Simulation summary

optB86b-vdW run on TiBi2 [I4/mcm] finished: density of states within about 0.2 eV of the Fermi level = 0.603 states/eV per atom
HSE run on AuAg4, thin (10-11)-oriented layer, ~10 Å slab cut parallel to the {733} planes of the cubic parent structure finished: density of states within about 0.2 eV of the Fermi level = 0.248 states/eV per atom